DFT results

Compound	Symmetry	Case	Method	Remark	Result
CuInBi	P6₃mc, No. 186	-	PET-OMat-S (machine-learned potential)	-	mean atomic volume 24.8 A^3/atom
MgCd₂Zn₂Se₅	Imm2, No. 44	-	MN12-L	-	computed lowest direct band-gap energy E_dir 1.433 eV
AlBN₂	R3m, No. 160	sheared by +0.75% between the [1-100] and [0001] axes	GW (G0W0 from PBEsol)	-	computed lowest direct band-gap energy E_dir 5.153 eV
ZnSiPSb	Cc, No. 9	-	MACE-MPA-0 (machine-learned potential)	-	formation energy per atom -0.12 eV per atom
Ta₄NbW	C2/m, No. 12	(010) plane strained biaxially by +1.6%	DFT-LDA	-	density of states within about 0.2 eV of the Fermi energy 1.196 states/eV per atom
Na₂GeBr₂Cl₂	Cmmm, No. 65	uniaxial ε_[010] = +3%, ε⊥ = 0	PET-OMat-S (machine-learned potential)	-	strain energy per atom 2.240 meV/atom; longitudinal stress in uniaxial tension (+) or compression (−) 0.836 GPa
NaMgAsO₄	I-4, No. 82	20 GPa	PET-OMat-S (machine-learned potential)	without LO-TO splitting	highest phonon wavenumber at q = 0 (without LO–TO splitting) 858 1/cm
InGa₃Te₃S	P3m1, No. 156	(0001)-plane biaxial strain: +2%, cell clamped out of plane	r²SCAN+D3(BJ)	-	computed lowest direct band-gap energy E_dir 0.683 eV